Simulation summary

* HfF₄(100), ligand transfer F* + AlCl(CH3)2 → CH3* + AlFCl(CH3), which hands CH3 to a top Hf atom (originally bonded to 6 F; already with 2 CH3 in place of as many F), periodic surface cell, 1.52 nm² in area: HSE06-D3(BJ)//r2SCAN+rVV10 (remark: not checked against measurements) E_ads before reaction (negative = bound) -1.51 eV, reaction energy with the surface in its lowest-energy configuration found, separated reactants to separated products 1.11 eV